First-principles data

MoO2Cl2* + Si* → MoO2Cl* + SiCl* on Mo(111) by harmonic transition-state theory on r²SCAN+rVV10//rev-vdW-DF2 (remark: the same calculation in rev-vdW-DF2 missed its lab check on barriers; a lower minimum than the products' lies just after the saddle) -> log10 of the backward rate constant in s⁻¹ (300 °C, per site at unit coverages) 13.1
SiI3* → SiI2* + I* on C49 TiSi2(021) (Si-terminated, a < c < b setting) by harmonic transition-state theory on rev-vdW-DF2 (remark: this method missed its lab check on barriers; an adsorbate has partly split; the surface itself rearranges; DFT didn't follow the whole path; the saddle is mainly another motion than the bond's breaking) -> log10 of the backward rate constant in s⁻¹ (300 °C, per site at unit coverages) 5.4